Simulation summary

[PBE+D3(BJ)] ZrTiSe4 (P2/m), biaxially strained by +1% in the (100) plane, cell otherwise fixed: energy difference ΔE with respect to the unstrained lattice = 1.667 meV/atom, ⟨σ_∥⟩ (tension positive) = 1.303 GPa